cubic Pd7Mn (space group Fm-3m) / DFT (r2SCAN) / mean phonon frequency (Mn) 162 cm-1 / mean phonon frequency (Pd) 143 cm-1
Cu2MnTe2 (space group F-43m) / DFT (r2SCAN) / rms displacement along one axis at 298 K (Cu) 0.151 Å / rms displacement along one axis at 298 K (Mn) 0.141 Å / rms displacement along one axis at 298 K (Te) 0.110 Å